Simulation summary

orthorhombic MgCu (space group No. 63) by r2SCAN meta-GGA → ΔHf -0.03 eV per atom
TiNbWAl (space group P4mm) by r2SCAN meta-GGA → ΔHf -0.25 eV per atom